Simulation summary

compound & symmetry & theory & elastic shear modulus [GPa] & elastic modulus (E) [GPa] & experiment \\
\hline
Mo3N4 & Pnnm & DFT-PBEsol & 198 & 486 & - \\
SmNiH3 & Cmcm & DFT (r2SCAN) & 58 & 145 & - \\
Ti2GaN & P6_3/mmc & DFT (r2SCAN) & 121 & 294 & - \\
half-Heusler HfPdSn & F-43m & DFT (r2SCAN) & 65 & 167 & - \\
Fe5Ni4Si18 & I4/mmm & DFT (r2SCAN) & 67 & 179 & - \\
(NH4)2K10LiZn6RhF28 & P1 & r2SCAN+rVV10 & 27 & 69 & - \\
Li2BaW2O8 & C2/c & DFT (r2SCAN) & 15 & 40 & - \\
Sn5PoTe4 & I4mm & r2SCAN+rVV10 & 17 & 44 & - \\
Li2NiAl4 & Cmcm & DFT (r2SCAN) & 50 & 122 & - \\
Mn3Al4Ge2 & C2 & DFT (r2SCAN) & 40 & 104 & - \\
YSb3Se6 & P2_1/m & DFT (r2SCAN) & 13 & 33 & - \\
full-Heusler Fe2TaGa & - & DFT (r2SCAN) & 99 & 246 & - \\
ReSi & P-6m2 & DFT (r2SCAN) & 146 & 367 & - \\
LiMgScWN4 & Pc & DFT (r2SCAN) & 55 & 143 & - \\
Sc3Hf6Ir6PdPt2Bi3Sb6 & Imm2 & DFT (r2SCAN) & 66 & 171 & - \\
Cs2RbGaOS2 & P21/c & DFT (r2SCAN) & 9 & 23 & - \\
corundum-type In2O3 & - & DFT (r2SCAN) & 68 & 182 & In2O3 (phase not stated): Young's modulus = 160.03 GPa (film, 298 K, crystallised by plasma bombardment at -800 V bias, on glass, 30 nm indentation depth, nanoindentation) \\
LaMn & Pm-3m & DFT (r2SCAN) & 26 & 64 & - \\
Ge2V2O7 & C2/c & r2SCAN+U & 44 & 116 & - \\
Ra8Hg4Sn3Bi & Pmm2 & DFT (r2SCAN) & 12 & 32 & - \\
SnGeSi4 & P2/m & DFT (r2SCAN) & 45 & 113 & - \\
delafossite AgScO2 & - & r2SCAN+rVV10 & 38 & 106 & - \\
InTaO3 & Fd-3m & DFT (r2SCAN) & 84 & 210 & - \\
AlSiCN & P3m1 & r2SCAN+U & 157 & 380 & - \\